AgMoO3F [P21/m], holes by r²SCAN + SOC => Seebeck coefficient at 300 K (doping 1e+18 per cm³) 760 μV/K, Seebeck coefficient at 300 K (doping 1e+19 per cm³) 562 μV/K, Seebeck coefficient at 300 K (doping 1e+20 per cm³) 365 μV/K, Seebeck coefficient at 300 K (doping 1e+21 per cm³) 177 μV/K
Ca2GaNbO6 [C2/m], holes by HSE06 + SOC => Seebeck coefficient at 300 K (doping 1e+18 per cm³) 629 μV/K, Seebeck coefficient at 300 K (doping 1e+19 per cm³) 431 μV/K, Seebeck coefficient at 300 K (doping 1e+20 per cm³) 237 μV/K, Seebeck coefficient at 300 K (doping 1e+21 per cm³) 81 μV/K
CdNa2S4Sn [I-4], free carriers (electrons) by HSE06 + SOC => Seebeck coefficient at 300 K (doping 1e+18 per cm³) -345 μV/K, Seebeck coefficient at 300 K (doping 1e+19 per cm³) -162 μV/K, Seebeck coefficient at 300 K (doping 1e+20 per cm³) -46 μV/K
Ba2BiSbO6 [R-3], holes by HSE06 + SOC => Seebeck coefficient at 300 K (doping 1e+18 per cm³) 615 μV/K, Seebeck coefficient at 300 K (doping 1e+19 per cm³) 417 μV/K, Seebeck coefficient at 300 K (doping 1e+20 per cm³) 227 μV/K, Seebeck coefficient at 300 K (doping 1e+21 per cm³) 67 μV/K
SSeW [P-3m1], holes by HSE06 + SOC => Seebeck coefficient at 300 K (doping 1e+18 per cm³) 466 μV/K, Seebeck coefficient at 300 K (doping 1e+19 per cm³) 268 μV/K, Seebeck coefficient at 300 K (doping 1e+20 per cm³) 86 μV/K, Seebeck coefficient at 300 K (doping 1e+21 per cm³) 23 μV/K
CeHf3O8 [P-1], holes by HSE06 + SOC => Seebeck coefficient at 300 K (doping 1e+18 per cm³) 695 μV/K, Seebeck coefficient at 300 K (doping 1e+19 per cm³) 497 μV/K, Seebeck coefficient at 300 K (doping 1e+20 per cm³) 301 μV/K, Seebeck coefficient at 300 K (doping 1e+21 per cm³) 121 μV/K
BaLa2N4Ti [Cmcm], holes by HSE06 + SOC => Seebeck coefficient at 300 K (doping 1e+18 per cm³) 691 μV/K, Seebeck coefficient at 300 K (doping 1e+19 per cm³) 493 μV/K, Seebeck coefficient at 300 K (doping 1e+20 per cm³) 299 μV/K, Seebeck coefficient at 300 K (doping 1e+21 per cm³) 117 μV/K
NaCa4(BO3)3 [Ama2], electrons by r²SCAN + SOC => Seebeck coefficient at 300 K (doping 1e+18 per cm³) -422 μV/K, Seebeck coefficient at 300 K (doping 1e+19 per cm³) -230 μV/K, Seebeck coefficient at 300 K (doping 1e+20 per cm³) -78 μV/K
Ag4Hg3Se9Sn2 [P1], holes by r²SCAN + SOC (remark: The undoped crystal's own electrons and holes change the coefficient by 10 μV/K or more up to 10¹⁸ per cm³ at 600 K and up to 10¹⁹ at 900 K, and the second set's often at heavier doping and lower temperature too. Those values, of which some even have their sign reversed, hang on the gap, and on giving electrons and holes the same relaxation time. r2SCAN usually makes a gap too narrow. HSE06 gives these bands a gap of 0.95 eV) => Seebeck coefficient at 300 K (doping 1e+18 per cm³) 511 μV/K, Seebeck coefficient at 300 K (doping 1e+19 per cm³) 318 μV/K, Seebeck coefficient at 300 K (doping 1e+20 per cm³) 155 μV/K, Seebeck coefficient at 300 K (doping 1e+21 per cm³) 69 μV/K
AsPt5Tl [P4/mmm], holes by r²SCAN + SOC (remark: The undoped crystal's own electrons and holes change the coefficient by 10 μV/K or more up to 10²⁰ per cm³ at 300 K, up to 10²¹ at 600 K and up to 10²¹ at 900 K, and the second set's often at heavier doping and lower temperature too. Those values, of which some even have their sign reversed, hang on the overlap, and on giving electrons and holes the same relaxation time. r2SCAN can close a real gap. HSE06 gives these bands no gap) => Seebeck coefficient at 300 K (doping 1e+18 per cm³) -2 μV/K, Seebeck coefficient at 300 K (doping 1e+19 per cm³) -2 μV/K, Seebeck coefficient at 300 K (doping 1e+20 per cm³) -2 μV/K, Seebeck coefficient at 300 K (doping 1e+21 per cm³) 4 μV/K
B3Ru2 [P63/mmc], free carriers (electrons) by r²SCAN + SOC (remark: The undoped crystal's own electrons and holes change the coefficient by 10 μV/K or more up to 10²¹ per cm³ at 300 K, up to 10²¹ at 600 K and up to 10²¹ at 900 K, and the second set's often at heavier doping and lower temperature too. Those values, of which some even have their sign reversed, hang on the overlap, and on giving electrons and holes the same relaxation time. r2SCAN can close a real gap) => Seebeck coefficient at 300 K (doping 1e+18 per cm³) 2 μV/K, Seebeck coefficient at 300 K (doping 1e+19 per cm³) 2 μV/K, Seebeck coefficient at 300 K (doping 1e+20 per cm³) 2 μV/K, Seebeck coefficient at 300 K (doping 1e+21 per cm³) 1 μV/K
Al4Ga2O9 [P-3c1], holes by HSE06 + SOC => Seebeck coefficient at 300 K (doping 1e+18 per cm³) 730 μV/K, Seebeck coefficient at 300 K (doping 1e+19 per cm³) 532 μV/K, Seebeck coefficient at 300 K (doping 1e+20 per cm³) 336 μV/K, Seebeck coefficient at 300 K (doping 1e+21 per cm³) 153 μV/K
β′-As2Te3 [P21/m], free carriers (electrons) by DFT-HSE06 => Seebeck coefficient at 300 K (doping 1e+18 per cm³) -377 μV/K, Seebeck coefficient at 300 K (doping 1e+19 per cm³) -205 μV/K, Seebeck coefficient at 300 K (doping 1e+20 per cm³) -106 μV/K, Seebeck coefficient at 300 K (doping 1e+21 per cm³) -35 μV/K
talc-1A (H2Mg3O12Si4), free carriers (electrons) by r²SCAN + SOC => Seebeck coefficient at 300 K (doping 1e+18 per cm³) -403 μV/K, Seebeck coefficient at 300 K (doping 1e+19 per cm³) -212 μV/K, Seebeck coefficient at 300 K (doping 1e+20 per cm³) -67 μV/K
orthorhombic O3SnSr [Pnma], free carriers (electrons) by HSE06 + SOC => Seebeck coefficient at 300 K (doping 1e+18 per cm³) -354 μV/K, Seebeck coefficient at 300 K (doping 1e+19 per cm³) -169 μV/K, Seebeck coefficient at 300 K (doping 1e+20 per cm³) -48 μV/K
Ag2Se3Si [P21/c], free carriers (electrons) by HSE06 + SOC => Seebeck coefficient at 300 K (doping 1e+18 per cm³) -275 μV/K, Seebeck coefficient at 300 K (doping 1e+19 per cm³) -107 μV/K, Seebeck coefficient at 300 K (doping 1e+20 per cm³) -30 μV/K